Formula & System & Method & Remark & Switching barrier [meV per formula unit] \\
\hline
w-AlN:In with In at 25% of cation sites, filling adjacent (0001) cation layers successively & stress-free, Al36In12N48 cell, lowest unconstrained path found for polarization reversal in 48 formula units & HSE06 on r2SCAN+rVV10 geometries & not checked against measurements & 90.3 \\
Y- and Ta-codoped o-ZrO2 (Pca2₁), Y at 6.25% and Ta at 6.25% of the cation sublattice & (001) film at +2% biaxial strain, one quasi-random Zr28Y2Ta2O64 cell, lowest unconstrained path found for polarization reversal in 32 formula units & LDA & not checked against measurements; the path passes a structure below both polar states; its saddle is one of uniform reversal & 21.8 \\
polar orthorhombic (Pca21) Hf0.5Zr0.5O2 with Sc on 6.25% of the cation sites and compensating vacancies on 1.56% of the O sites & (001) film at -2% biaxial strain, one quasi-random Hf15Zr15Sc2O63 cell, lowest unconstrained path found for polarization reversal in 32 formula units & PBEsol & not checked against measurements; the path passes a structure below both polar states & 26.9 \\
polar orthorhombic (Pca21) HfO2 with Ca on 3.12% of the cation sites and compensating vacancies on 1.56% of the O sites & (111) film at -3% biaxial strain, one quasi-random Hf31CaO63 cell, uniform polarization reversal with oxygen crossing the cation planes, through Pbcm & HSE06 on r2SCAN+rVV10 geometries & not checked against measurements & 160.5 \\